Computed values

formula & space group & system & method & E$_{f}$(q = -2, E$_{F}$ = E$_{VBM}$) [eV] \\
\hline
Ba$_{8}$In$_{8}$O$_{19}$ & Cm & C substituting for O, 4b (0.28 0.39 0.22), allowed μ$_{i}$ giving the lowest defect E$_{form}$ & r2SCAN with HSE06 band edges & 9.02 \\